Computed values

NiPdSi2 (P21) by r2SCAN meta-GGA (remark: doubtful: it includes the strain energy of another functional's geometry) => formation energy per atom -0.28 eV/atom
HfSi3C4 (P3m1), under an applied pressure of 1.5 GPa by DFT (PBE) => volume 11.8 Å3/atom
ordered Mg0.5Zn0.5O (P3m1), under an applied pressure of 8 GPa by r2SCAN meta-GGA => volume 11.2 Å3/atom
Ti7NiSi8 (Pm) by DFT (PBE) => volume 14.7 Å3/atom
cotunnite (PbCl2), biaxial ε∥ = +1.5%, (001) plane by DFT (PBEsol) (remark: doubtful) => conduction-band effective mass 0.84 m0
MgCoO2 (Pmc21) by revPBE => net magnetization 0.00 μB/atom
SrGeO2, sheet by r2SCAN meta-GGA => mh* (harmonic average over directions) 1.628 m0
Hf2CO (R-3m) by DFT-LDA => formation energy per atom -2.05 eV/atom
ordered Sn0.5Si0.5O2 (I-4) by r2SCAN meta-GGA => formation energy per atom -2.18 eV/atom
α-MgSO4 by DFT (PBE) => conduction-band effective mass 0.50 m0
ordered Si0.5Sn0.5 (Cm) by DFT-LDA (remark: doubtful) => average DOS within approximately ±0.2 eV of the Fermi level 0.077 states/eV per atom
W2Si3C5 (I-4m2) by DFT-LDA => formation energy per atom 0.18 eV/atom